antiperovskite Ti₃InN was studied in r²SCAN, where its C* value in CIELAB colour space equals 3, its L* equals 77, its a* value equals -2, its CIELAB b* equals -3, its minimum ħω_p over polarizations equals 0.95 eV and its ratio of the two largest principal plasma energies (smaller/larger) equals 0.97. the lanthanum iron silicide LaFeSi [P4/nmm] was studied in r²SCAN, where its C* value in CIELAB colour space equals 1, its L* equals 73, its a* value equals 0.00, its CIELAB b* equals 1.4, its minimum ħω_p over polarizations equals 1.84 eV and its ratio of the two largest principal plasma energies (smaller/larger) equals 0.86. Within r²SCAN, Ba2NbVO6 [I4/mmm] is found to have a C* value in CIELAB colour space of 46, a L* of 66, an a* value of 1, a CIELAB b* of 46, an α_sol (flat surface) of 77 % and a daylight transmittance at a film thickness of 10 nm of 54 %. Within r²SCAN, the Fe-Al compound Fe₅Al₆ [Immm] is found to have a C* value in CIELAB colour space of 6, a L* of 76, an a* value of 2, a CIELAB b* of 6, a minimum ħω_p over polarizations of 1.49 eV and a ratio of the two largest principal plasma energies (smaller/larger) of 0.73. Within r²SCAN, the Np-Bi compound NpBi₃ [I4/mmm] is found to have a C* value in CIELAB colour space of 4, a L* of 81, an a* value of 4, a CIELAB b* of 1, a minimum ħω_p over polarizations of 4.15 eV and a ratio of the two largest principal plasma energies (smaller/larger) of 0.87. Within r²SCAN, the manganese aluminum silicide MnAl₂Si [P6₃/mmc] is found to have a C* value in CIELAB colour space of 5, a L* of 68, an a* value of 2, a CIELAB b* of -4.4, a minimum ħω_p over polarizations of 1.90 eV and a ratio of the two largest principal plasma energies (smaller/larger) of 0.75. Within r²SCAN, Mn6RhPt [P4/mmm] is found to have a C* value in CIELAB colour space of 4, a L* of 82, an a* value of -1, a CIELAB b* of 4, a minimum ħω_p over polarizations of 3.00 eV and a ratio of the two largest principal plasma energies (smaller/larger) of 0.68. D019 Ni₃In was studied in r²SCAN, where its C* value in CIELAB colour space equals 6, its L* equals 83, its a* value equals 0.00, its CIELAB b* equals 6, its minimum ħω_p over polarizations equals 1.94 eV and its ratio of the two largest principal plasma energies (smaller/larger) equals 0.63.